Mg₃PdGa (Pmmn) | r²SCAN | volume 18.7 Å³/atom
CaPdF₄ (I4/mcm) | r2SCAN shifted to the HSE06 gap | onset of direct absorption at 1 per μm 3.67 eV | calculated onset above band gap 0.24 eV | onset of direct absorption at 10 per μm 7.05 eV | direct absorption at 589 nm 0.00 per μm | efficiency of an ideal solar cell 0.5 μm thick by direct absorption 0.7 %